| formula | system | method | remark | result |
|---|---|---|---|---|
| a Si dangling bond (backed by two C and one N) near the interface of nitrided SiO2 on 4H-SiC(11-20) | 0.6 Å into the 4H-SiC from interface 1, total charge 0, reaction: Si-H + H′2 → Si-H′ + HH′ | HISS | one path at one site in one model; an end point may not be fully relaxed; the same calculation in HSE06 missed its lab check | energy of the transition state relative to the neutral passivated site alone and H2 in the gas 2.78 eV; energy of the final state relative to the neutral passivated site alone and H2 in the gas 0.78 eV |
| N dangling bond (backed by two Si and one Ga) near the interface of Si<sub>3</sub>N<sub>4</sub> on the polar faces of Al<sub>0.25</sub>Ga<sub>0.75</sub>N | 1.1 Å into the amorphous Si3N4 from interface 1, the metal face, (0001), of Al0.25Ga0.75N against Si3N4, total charge 0, reaction: N-H + H′2 → N-H′ + HH′ | HSE06 | one path at one site in one model; an end point may not be fully relaxed; more than one step, with one saddle converged; not checked against measurements | energy of the transition state relative to the neutral passivated site alone and H2 in the gas 3.63 eV |
| threefold-coordinated Si atom bonded to two Si and one O, close to the HfO<sub>2</sub>/Si(001) interface | 0.6 Å into the Si from interface 2, the lower (001) face of Si against HfO2, total charge 0, reaction: Si-H + H′2 → Si-H′ + HH′ | HSE06 | one path at one site in one model; this method missed its lab check | energy of the transition state relative to the neutral passivated site alone and H2 in the gas 2.20 eV |
| threefold-coordinated Si atom with one dangling bond and three N neighbours, near the interface between Si<sub>3</sub>N<sub>4</sub> and the polar faces of GaN | 5.1 Å into the amorphous Si3N4 from interface 2, the N face, (000-1), of GaN against Si3N4, total charge 0, reaction: Si-H + H′2 → Si-H′ + HH′ | HSE06 | one path at one site in one model; a route with other bond changes is lower; not checked against measurements | energy of the transition state relative to the neutral passivated site alone and H2 in the gas 3.19 eV |